Q: What does optB88-vdW//r²SCAN+rVV10 give for the reaction HfCp2Me2 → HfC11H13* + CH3* (HfCp2Me2 = bis(cyclopentadienyl)dimethylhafnium) at a full inhibitor layer of aniline (bound by aniline → C6H6N* + ½ H2; 5.4 per nm²), less one molecule per cell, on bare Cu(111) (1.48 nm² cell) (remark: not checked against measurements; a surface atom is drawn up, over an unknown barrier; from a constrained structure, not a true saddle)?
A: The transition-state energy (relative to the separated reactants) is 3.64 eV, the activation barrier (from the adsorbed state) is 4.39 eV and the shift of the transition-state energy by the inhibitor (inhibited less uninhibited surface, each at its best site) is 3.68 eV.